Sn at the Ir Σ3 (111)[1$\bar{1}$0] symmetric tilt GB (fcc), 1 solute atom per 0.77 nm² / r²SCAN (remark: only its sign was checked against measurements) / Rice-Wang strengthening energy per solute atom (positive = strengthening, negative = embrittling), solute left at its as-cleaved site: -1.93 eV / Δ(2γ_int), solute left at its as-cleaved site: -0.40 J m-2
S at the W Σ3 (112) symmetric tilt GB with [1$\bar{1}$0] tilt axis (bcc), 1 solute atom per 0.74 nm² / GGA-PBEsol (remark: only its sign in r2SCAN was checked against measurements) / free-surface minus interface segregation energy per solute atom (Rice-Wang, negative = embrittling), with the most stable site on either fracture surface: -4.28 eV
Ar at the bcc Mo Σ5 (210)[001] symmetric tilt GB, 1 solute atom per 0.89 nm² / GGA-PBEsol (remark: only its sign in r2SCAN was checked against measurements) / free-surface minus interface segregation energy per solute atom (Rice-Wang, negative = embrittling), with the most stable site on either fracture surface: -6.27 eV
Cr at the Cu Σ3 (112)[1$\bar{1}$0] symmetric tilt GB (fcc), 1 solute atom per 0.63 nm² / r²SCAN (remark: only its sign was checked against measurements) / free-surface minus interface segregation energy per solute atom (Rice-Wang, negative = embrittling), with the most stable site on either fracture surface: 0.05 eV / ΔW$_{sep}$ (solute at its lowest-energy fracture-surface site): 0.01 J m-2